Computed values

Cu2YbSi2, (100)-oriented film, thickness of about 8 Å, with substitution of the outermost Cu by Pt; SOGGA; density of states N(E) averaged over approximately E_F ± 0.2 eV: 0.562 states/eV per atom
AlInCu2O4 in Pmma, orthorhombic, neutral indium self-interstitial (In_i), supercell size: 32 atoms, reference: pure elements; hybrid DFT (HSE06) (remark: doubtful: it includes the strain energy of another functional's geometry); defect formation enthalpy ΔH_f: 4.39 eV
PdIrNb2(110) surface in P4/mmm, tetragonal, slab thickness = 7.9 Å; DFT (r2SCAN); work function φ: 4.13 eV
RhTi2Si2(001) surface in C2/m, monoclinic, slab thickness = 7.9 Å; DFT-PBEsol; surface energy γ: 2.38 J m⁻²